1. Pca2₁ Hf0.5Zr0.5O2 with 6.25% Lu on cation sites, compensated by vacancies on 1.56% of O sites, (111) film at 0% biaxial strain, one quasi-random Hf15Zr15Lu2O63 cell: r²SCAN+rVV10 effective coordination number of Lu 6.3, mean bond length of Lu 2.217 Å, effective coordination number of Hf 6.7, mean bond length of Hf 2.131 Å, effective coordination number of Zr 6.6, mean bond length of Zr 2.142 Å